Simulation summary

Compound	Case	Functional	Remark	Log10 of the uptake rate on Mo(110) over that on SiO2 (150 °C)
bare molybdenum(110) versus amorphous SiO2, OH coverage 4.1 nm⁻²	initial uptake of triethylaluminium after the inhibitor aniline (100 Pa; a layer with a one-molecule gap in each cell wherever it stays), precursor at 10 Pa	transition-state theory on rev-vdW-DF2//r²SCAN+rVV10 (no better than guessing on published processes)	this method missed its lab check on sticking probabilities; first steps on ideal surfaces, not a film's selectivity; one patch of a glass that a learned potential made; the slab has a lower form; this approach missed its lab check on selectivity; uptake on Mo(110) may be too high	0.0